{"compound": "dinickel silicide", "space_group": "Pnma, #62", "system": "free-standing wire, 1.05 nm across and running along [010],, 30-atom Ni20Si10 repeat unit", "method": "r2SCAN meta-GGA", "remark": "not checked against measurements; magnetic here, unlike the bulk, perhaps spuriously", "energy per atom relative to the bulk crystal at 0 K [eV per atom]": 0.602, "excess energy normalized by the nominal surface area at 0 K [J/m²]": 2.37}
{"compound": "HfZrO4", "space_group": "Pc", "system": "Al on Zr's site next to N on O's site, polar orthorhombic phase, Hf and Zr in alternate (001) planes, charge -1, spin 1/2, on the O site with 1 Hf and 2 Zr at a mean 2.11 Å, about C1 symmetry, nucleus: Hf with 6 O at 2.02 to 2.32 Å and 1 N at 2.22 Å, 2.22 Å from the atom with the most spin", "method": "DD-PBE0 on HSE06 geometries", "remark": "the isotropic part lacks core polarization", "isotropic hyperfine coupling constant of ¹⁷⁷Hf [MHz]": -20.1, "axial part (A∥ − A_iso)/2 of the ¹⁷⁷Hf hyperfine tensor [MHz]": 0.62}
{"compound": "amorphous 2:1:3 indium-gallium-zinc oxide", "system": "Zn atom (bonded to 3 O; to 4 O without the defect; 2.65 Å from the defect) at an O vacancy holding one H (charge +1; as H on metal; the missing O was bonded to 2 In and 2 Zn; nearest metals Zn at 1.8 Å, In at 2.0 Å, In at 2.5 Å, Zn at 2.7 Å and In at 3.5 Å)", "method": "HSE06 on r2SCAN geometries", "remark": "such values missed their lab check; a learned potential made the glass", "⁶⁷Zn NMR quadrupolar coupling parameter C_Q [MHz]": 52.2}
{"compound": "Al(C2H5)3 adsorbed on Al-terminated RuAl(100) precovered with 1.9 chd per nm²", "system": "1.61 nm² cell, chd: 1,3-cyclohexadiene", "method": "optB88-vdW//rev-vdW-DF2", "remark": "the same calculation in rev-vdW-DF2 missed its lab check on clean surfaces", "binding energy to the surface (negative if bound) [eV]": -1.78}
{"compound": "amorphous indium gallium oxide with an atomic In:Ga ratio of 2:1", "system": "hydroxyl's O at interstitial H (charge -1; with two electrons trapped on metals)", "method": "LAK ΔSCF on r2SCAN geometries", "remark": "a learned potential made the glass; without the cell's charged background, about 0.2 eV higher per unit of positive charge; most sites may ionize in a larger cell; some sites aren't minima in HSE06; some sites include a lasting rearrangement of the glass; most sites are probably less stable than at charge +1", "mean O 1s binding-energy shift of the 4 sites coordinated by 1 In and 1 Ga, referenced to the mean for O in the defect-free film [eV]": 1.42}
{"compound": "amorphous 3:2:1 indium-gallium-zinc oxide", "system": "Ga atom (bonded to 4 O at 1.82 to 1.88 Å), quenched, defect-free, sample ID 6", "method": "LAK on r2SCAN geometries", "remark": "such values missed their lab check; a learned potential made the glass; the sign means little, as η is near 1", "C_Q (e²qQ/h) of ⁷¹Ga [MHz]": 15.0}
{"compound": "gas-phase dissociative ionization e⁻ + SbCl3(SMe2) → SbCl2(SMe2) + Cl⁺ + 2 e⁻", "method": "r2SCAN-D4//ωB97X-D3(BJ)", "remark": "not checked against measurements", "thermochemical threshold at 0 K [eV]": 16.48}
{"compound": "clean (101) face of TiO2 in the anatase structure", "system": "Si atom (bonded to 3 Cl and Si; one of 2 alike) of intact adsorbed Si2Cl6, adsorbed at an areal density of 0.86/nm²", "method": "r2SCAN on r2SCAN+rVV10 geometries", "remark": "at best metastable, as a reacted form is lower", "ground-state Bader charge of Si [e]": 2.17, "q_Bader(Si) with the core hole (hole charge included) [e]": 1.41, "increase in the adsorbate's Bader electron population with the core hole (an overestimate of the charge transfer)": 0.10}
{"compound": "monoclinic gallia", "system": "Cl on the O site, +1 charged defect at the 3-coordinated O site linking two Ga-centered octahedra", "method": "r2SCAN + T-matrix", "remark": "not checked against measurements; the defect's scattering is probably a little low; a charged defect's resonance can depend on the cell's size", "minimum resonant phonon-scattering frequency, sharp or broad, from the phase shifts δ(ω) [THz]": 3.1}
{"compound": "added argon atom in amorphous Ta4N5", "system": "in one cell, at the most stable site, with nearby atoms Ta 2.64, N 2.76, Ta 2.95, N 2.96, N 3.03, N 3.03, Ta 3.23, Ta 3.37 Å away, without zero-point energy", "method": "r2SCAN meta-GGA", "remark": "not checked against measurements; a cell of the glass isn't fully settled; a most stable site has a host atom moved to another place, and a lower one may have been missed; a learned potential made the glass", "Es at the lowest-energy site per atom, relative to gas-phase Ar [eV]": 2.42}
{"compound": "amorphous Al2O3/amorphous SiO2 heterostructure", "system": "Al atom (bonded to 4 O at 1.68 to 1.82 Å; 2.3 Å from the defect's centre; 1.1 Å into the amorphous Al2O3 from the interface) at an O vacancy with added H (charge +3; 0.6 Å into the amorphous Al2O3 from the interface) in a stack", "method": "HSE06 ΔSCF", "remark": "atoms' shifts narrowly missed their lab check; one small model of the interface; includes a wider rearrangement of the stack; atoms move off their sites; the passivant doesn't stay bonded at the defect; the frozen core made Al's shifts 12% off in test molecules", "change in the same atom's Al 2p binding energy on introducing the defect [eV]": 2.09}
{"compound": "bilayer of α-In2Se3-type In2S3 (fourfold side up) on α-In2Se3-type In2S3 (fourfold side down) sliding from AbBcA BaCcB to AbBcA CbAaC stacking", "system": "ε_biaxial = -4%, registry given bottom first, anions in caps", "method": "DFT-LDA", "remark": "not checked against measurements; a layer's own planes slip at some shifts, so it may keep its form only by symmetry; the LDA lacks long-range dispersion", "interlayer binding energy [meV/Å^2]": 9.46}
{"compound": "F_i point defect near the interface of a-Al2O3 on a-InGaZn4O7", "system": "layer: amorphous Al2O3, distance from interface 1: 0.1 Å, bonded atoms: 1 Al + 1 Zn (charge +1), 2 Al (charge -1)", "method": "HISS", "remark": "one site in one model; shallow levels aren't counted; includes a wider rearrangement of the stack; the defect moves or rebonds away from this site", "stable charge state at the VBM of amorphous InGaZn4O7 [e]": 1, "stable charge state with the Fermi level at the conduction band minimum of a-InGaZn4O7 [e]": -1}
{"compound": "NiAl3", "space_group": "Pnma", "system": "cementite-type structure, axes c < a < b", "method": "RPBE", "unit cell dimension a [Å]": 6.663, "b [Å]": 7.445, "unit-cell parameter c [Å]": 4.846, "lab value": "a = 6.61 Å (ε, oP16, on the paper's own axes)"}
{"compound": "clean In0.5Ga0.5As(110)", "system": "Br atom (bonded to In of the surface) of reacted HBr (split into Br (on In) and H (on As)), adsorbed at an areal density of 0.69/nm²", "method": "r2SCAN+rVV10", "remark": "the alloy is an ordered stand-in; other products may be lower", "r(Br_ads–In_surf) [Å]": 2.56, "height above the topmost non-hydrogen atom of the adsorbate-free surface [Å]": 1.5}
{"compound": "rutile GeO2", "space_group": "P42/mnm", "system": "Fe on Ge's site, net spin 3 μB at charge +1 and 2 μB at charge 0", "method": "HISS + one-dimensional multiphonon theory with HSE06 coupling", "remark": "other routes probably dominate; such values missed their lab check badly, and real capture can be far faster", "hole capture cross section by direct multiphonon emission at 300 K for the defect in charge state 0 [cm²]": 3.2e-22}
{"compound": "one Ni adatom at the A step of Ag(111), the step with a square microfacet", "method": "DFT (PBEsol)", "remark": "functionals disagree on its spin", "total-energy difference, adatom at the base of the step minus adatom on the terrace [eV]": -0.851}
{"compound": "amorphous gallium zinc oxide with an atomic Ga:Zn ratio of 1:1", "system": "O atom (bonded to 1 Ga and 2 Zn; 3.28 Å from the defect) at an O vacancy holding two H (charge +2; as one H on metal and a hydroxyl; the missing O was bonded to 2 Ga and 1 Zn; nearest metals Zn at 1.7 Å, Ga at 1.8 Å, Ga at 3.0 Å, Ga at 3.1 Å and Ga at 3.6 Å)", "method": "r2SCAN meta-GGA", "remark": "such values missed their lab check; a learned potential made the glass; includes a lasting rearrangement of the glass", "¹⁷O C_Q [MHz]": 4.11, "EFG tensor asymmetry": 0.87}
{"compound": "bare Ge(100), with buckled dimers (p(2×2))", "system": "surface Ge atom (bonded to 3 Ge, and to N of the adsorbate; 0.4 Å below the adsorbate-free surface's top heavy atom) beside intact adsorbed SiMe3(NHSiMe3), coverage 0.78 per nm²", "method": "r2SCAN ΔSCF on r2SCAN+rVV10 geometries", "remark": "its lab check passed, but had no case like this; a 3p hole stands in for the 3d one", "Ge 3d5/2 binding energy (referenced to the vacuum level of the adsorbate-free surface, calibrated to one measured line) [eV]": 34.24, "Ge 3d5/2 CLS relative to the substrate component [eV]": 0.44, "initial-state term of ΔEB(Ge 3d5/2) relative to the substrate line [eV]": 0.35, "final-state relaxation term in BE(Ge 3d5/2) − BE(substrate Ge 3d5/2) [eV]": 0.09}
{"compound": "C on Ga's site with added H near the interface of Al2O3 on GaN(0001)", "system": "3.3 Å into the GaN from its (0001) gallium-face interface with Al2O3 (interface 1)", "method": "TASK", "remark": "one site in one model; the passivant doesn't stay bonded at the defect; the same calculation in HSE06 missed its lab check", "(+2/0) charge transition level above the VBM of GaN [eV]": 1.86}
{"compound": "the reaction Rh(CH2CHCH2)(CO)2* → Rh(CH2CCH2)(CO)2* + H* on Si-terminated MnP-type RhSi(011) (axes b < a < c) precovered with 7.6 Cl per nm²", "system": "1.58 nm² cell", "method": "harmonic transition-state theory on r2SCAN+rVV10//rev-vdW-DF2", "remark": "the same calculation in rev-vdW-DF2 missed its lab check on clean surfaces' barriers; the layer rearranges into a higher form than its reference, and a lower one may exist; the barrier may be too low, as DFT didn't follow the whole path; may be too fast, as any rise to the separated fragments isn't counted", "log10 kf(200 °C) in s⁻¹": 4.3, "log10 kf(300 °C) in s⁻¹": 6.1, "log10 kf(400 °C) in s⁻¹": 7.4, "log10 of the unblocked reaction probability per gas-surface encounter at 300 °C (no blocking by the layer)": -2.4}
{"compound": "hydroxyl-terminated wurtzite ZnO(0001) with bridging OH at a surface density of 5.6 nm⁻²", "system": "N atom (in C4H12GaN2; bonded to 2 C and Ga) of the adsorbed product of the step O-H* + Ga(NMe2)3 → O-Ga(NMe2)2* + HNMe2, adsorbed at an areal density of 0.92/nm²", "method": "HSE06 ΔSCF on r2SCAN+rVV10 geometries", "remark": "not checked against measurements; the slab has an unscreened polarization field; the product may have lower forms", "core-level N 1s binding-energy shift (relative to N bonded to 2 C and Ga in gaseous Ga(NMe2)3) [eV]": -2.84}
{"compound": "surface reaction Al(N(CH3)2)(ads) → Al(ads) + N(CH3)2(ads) on NiAl(100) with Al termination", "method": "rev-vdW-DF2", "remark": "this method missed its lab check", "energy barrier for the surface reaction from the adsorbed initial state [eV]": 0.80}
{"compound": "individual Ru adatom at the Os(0001) B-step with triangular microfacets", "method": "DFT (PBEsol)", "remark": "the same calculation in r2SCAN+rVV10 missed its lab check on barriers; functionals disagree on its spin", "hop barrier on the terrace at the top of the step [eV]": 0.700, "migration barrier along the step bottom, by hopping [eV]": 0.706, "activation energy for hopping down over the step edge, starting at the upper edge [eV]": 0.483, "ΔEES for the hopping mechanism, ETS(descent) − ETS(terrace) [eV]": -0.070}
{"compound": "bixbyite indium sesquioxide", "system": "C on the O site next to Ti on the In site, q = +1, 6-fold coordinated In site, host In–O bond lengths 2.13–2.23 Å", "method": "r2SCAN meta-GGA", "remark": "such values missed their lab check, which had only other elements", "In 3d EB(defective) − EB(pristine), initial state only, single atom, 3rd highest value of 3 kinds of site at 3.0 Å from the defect centre [eV]": 0.01, "indium 3d initial-state chemical shift in binding energy, referenced to the perfect lattice, for the atom with the 2nd highest value among 3 distinct kinds lying 3.0 Å from the centre of the defect [eV]": 0.14, "indium 3d initial-state core-level shift (CLS) in binding energy with respect to the pristine crystal, for the one atom with the highest value among 3 inequivalent types 3.0 Å from the center of the defect [eV]": 0.62, "In 3d EB(defective) − EB(pristine) in the initial-state picture for an atom 3.7 Å from the defect centre [eV]": 0.48, "In 3d EB(defective) − EB(pristine) in the initial-state picture for an atom 3.8 Å from the defect centre [eV]": 0.44, "In 3d EB(defective) − EB(pristine) in the initial-state picture for an atom 3.9 Å from the defect centre [eV]": 0.59}
{"compound": "HCOOH* → CHOH* + O* on EtCp-precovered Ir(111) (1.2 EtCp/nm²)", "system": "periodic surface cell of 1.61 square nanometres", "method": "r2SCAN+rVV10//rev-vdW-DF2", "remark": "the same calculation in rev-vdW-DF2 missed its lab check on clean surfaces' barriers", "energy barrier for the surface reaction from the adsorbed initial state [eV]": 0.76, "reverse activation barrier from the separately adsorbed products [eV]": 0.61}
{"compound": "amorphous In-Ga-Zn oxide (In:Ga:Zn = 2:3:1)", "system": "Zn atom (bonded to 5 O; 2.94 Å from the defect) at an O vacancy (charge 0; the missing O was bonded to 2 In and 2 Ga; nearest metals Ga at 1.6 Å, In at 1.8 Å, In at 2.5 Å, Ga at 2.8 Å and Zn at 2.9 Å)", "method": "r2SCAN meta-GGA", "remark": "not checked against measurements; a learned potential made the glass; with the core hole its sign may differ", "Zn 1s binding energy shift without final-state effects, relative to the Zn average in the defect-free film [eV]": 0.25, "initial-state contribution to the Zn 1s binding energy shift, referenced to the same atom with no defect present [eV]": 0.10}
{"compound": "θ-tantalum(III) nitride", "system": "Re on the Ta site next to a Ta monovacancy, in the lowest-energy configuration along its migration path", "method": "DFT (PBEsol)", "remark": "not checked against measurements", "on-site magnetic moment of the solute [μB]": 0.0, "change in total magnetic moment due to the defect [μB]": 0.0}
{"compound": "the gas-phase dissociative ionization e⁻ + Cr(CO)4(NCMe) → Cr(CO)4⁺ + MeCN + 2 e⁻", "system": "NCMe: acetonitrile", "method": "ωB97M-V//ωB97X-D3(BJ)", "remark": "not checked against measurements; far from the other functionals; a ground state's spin is unsure", "thermochemical threshold at 0 K [eV]": 7.55}
{"compound": "aqueous cleavage of the Si-Si bond of Si(OH)2-Si on an edge of a ten-atom cage cut from silicon and capped with H, as on a (100) face (a cluster model of silicon) by acid hydrolysis with H3O⁺", "system": "3 additional explicit water molecules, 1 M etchant, direct pathway without adduct formation", "method": "B3LYP-D4/C-PCM", "remark": "this method missed its lab check; probably too high, as the hydronium must stay beside the bond", "Gibbs free energy at 25 °C of the upper point relative to the lower point (points taken from the ωB97M-V barrier) [kJ mol⁻¹]": 137.5}
{"compound": "Si(100)-(2×1) passivated with one H per dimer atom (two per dimer)", "system": "etch step Cl(g) → Cl (on its neighbour Si), with the surface's Si-Si parted (the first reaction of Cl• near the Si-Si back bond of (*Si)2(*SiH)SiCl), in-plane supercell area: 1.18 nm2", "method": "HSE06-D3(BJ)//r2SCAN+rVV10", "remark": "this method missed its lab check on barriers; a barrierless path may exist; another bond may react more easily; its electronic state is in doubt; semilocal DFT tends to lower or remove radicals' barriers; the etchant has already bound at the start; the path was followed in a higher electronic state; the saddle may be that of another motion; without the halogen atom's spin-orbit coupling", "ETS − E_separated reactants [eV]": -1.24}
{"compound": "interstitial H in amorphous In-W oxide (In:W = 14:1)", "system": "mean over sites", "method": "HSE06 hybrid DFT", "remark": "a learned potential made the glass; probably too shallow; leaves out levels buried in the valence band, so may be too shallow", "EKS(H, occupied) − EC at charge state -1 [eV]": -1.87}